Simulation summary

| compound | symmetry | case | functional | mean transverse normal strain [%] |
|---|---|---|---|---|
| hexagonal close-packed lutetium | - | uniaxial [0001] strain of -1% | DFT-PBEsol | 0.171 |
| berndtite (tin disulfide) | P-3m1, trigonal | uniaxial [1-100] strain of -2.25% | PBE+D3(BJ) | 0.772 |